| formula | symmetry | system | functional | remark | result |
|---|---|---|---|---|---|
| UPb2 | Cmmm | - | PET-OMat-S (machine-learned potential) | - | lowest zone-centre optic mode frequency (negative when imaginary) 54.80 cm^-1 |
| AlNd₂NO₃ | I4mm | - | BEEF-vdW | - | E_form -2.77 eV/atom |
| Mn₆S₄SeTe | Cm | uniaxial strain ε = +1.5% along [001] | GGA-PBEsol | not the ground state | DOS within ~0.4 eV of EF 0.620 states/eV per atom; spin polarization near EF -22.22 %; max. atomic spin moment ms 4.197 Bohr magnetons; energy difference ΔE with respect to the unstrained lattice 0.569 meV/atom; uniaxial stress (+ tensile, − compressive) 0.589 GPa |
| GaPdCr₆ | Pm3̄ | - | PET-OMat-S (machine-learned potential) | - | lowest zone-centre optic mode frequency (negative when imaginary) 111.0 cm^-1 |